[embedded-cluster CASCI(3,5) on r2SCAN orbitals] Cs2KScF6:Cr³⁺ at 1 GPa: ⁴A_2 → ⁴T_2 absorption energy = 1.724 eV, Stokes shift of the ⁴T_2 band = 0.350 eV, emitted photon energy = 1.374 eV
[embedded-cluster CASCI(3,5) on r2SCAN orbitals] Cr³⁺-doped Rb2LiScF6 at 1 GPa: ⁴A_2 → ⁴T_2 absorption energy = 1.715 eV, Stokes shift of the ⁴T_2 band = 0.364 eV, emitted photon energy = 1.351 eV